{"compound": "Σ11 (554)/(-1-18)[1-10] asymmetric tilt grain boundary in bcc Ta", "method": "RPBE", "remark": "not checked against measurements; may depend on the cell's size", "work of separation into two free surfaces [J/m^2]": 3.67}
{"compound": "Sc-doped anatase TiO2 with 1 Sc on the Ti sublattice and 1 H at interstitial sites per 8 f.u.", "system": "energetically preferred among sampled configurations, mechanically free", "method": "LDA", "remark": "the same calculation in r2SCAN+rVV10 missed its lab check; these methods wrongly put other TiO2 phases below rutile", "total energy referenced to the rutile polymorph [meV per formula unit]": -5.1}